When the gas-phase dissociation TiCl2(OMe)2 → TiCl2(OMe) + OCH3 is calculated with r2SCAN-D4//ωB97X-D3(BJ) (remark: not checked against measurements), the bond dissociation energy (BDE) at 0 K is 4.11 eV.

When an In atom (neighbours O at 2.01, 2.05, 2.08, 2.30 and 2.34 Å; nearest metal Ga at 3.14 Å; 4.95 Å from the defect) at an O vacancy holding two H (charge +1; as two H on metals; the missing O was bonded to 1 Ga and 2 Zn; nearest metals Zn at 1.7 Å, Zn at 2.6 Å, Ga at 3.5 Å, Zn at 3.5 Å and Zn at 3.5 Å) in a-InGaZnO4 is calculated with HSE06 on r2SCAN geometries (remark: a learned potential made the glass; this method's Ga and In couplings were 30 to 70% too small in two measured radicals; the isotropic part lacks core polarization; this form is never the stable one in HSE06), the isotropic hyperfine interaction with the indium-115 nucleus is 11.3 MHz, the ¹¹⁵In hyperfine interaction along the principal axis of weakest coupling is 10.7 MHz, the ¹¹⁵In HFCC (intermediate-magnitude principal component) is 10.7 MHz and the largest-magnitude principal value of the ¹¹⁵In hyperfine tensor is 12.6 MHz.